With DFT (PBE), we obtain for Pb2ZrSnO6 in P4mm (P4mm order with 33% unlike pairs) a ΔE relative to the I4mm configuration of 10.96 meV per atom.
With DFT-LDA, we obtain for SrYCoO4 in Cmcm (Amm2 order with 78% unlike pairs) (remark: doubtful: it includes the strain energy of another functional's geometry) a ΔE relative to the I4mm configuration of 43.53 meV per atom.